crystal & system & method & remark & Mn(3d) character of the hole left by vertical ionisation [%] & C(2p) character of the hole left by vertical ionisation [%] & O(2p) character of the hole left by vertical ionisation [%] & root-mean-square orbital radius r$_{rms}$ of the electron removed by vertical ionization [Å] \\
\hline
gaseous MnCp(CO)(CNMe) & name: carbonyl(cyclopentadienyl)(methyl isocyanide)manganese & ωB97M-V//ωB97X-D3(BJ) & a ground state's spin is unsure & 76 & 14 & 8 & 1.4 \\